According to rev-vdW-DF2, Sc in place of one Mo atom 3.0 Å below the Mo(100) surface has a signed vertical distance of Sc above the clean slab's top atoms of -3.01 angstrom, a Sc off-centering distance of 0.02 angstrom, a shortest Sc–Mo distance of 2.76 angstrom, a Bader charge on Sc of 1.22 e and a largest atomic displacement in the host lattice of 0.07 angstrom. At the rev-vdW-DF2 level, substitutional Sc at a lattice site 4.6 Å below the stepped Ir(211) surface shows a signed vertical distance of Sc above the clean slab's top atoms of -4.58 angstrom, a Sc off-centering distance of 0.02 angstrom, a shortest Sc–Ir distance of 2.73 angstrom, a Bader charge on Sc of 1.45 e and a largest atomic displacement in the host lattice of 0.06 angstrom.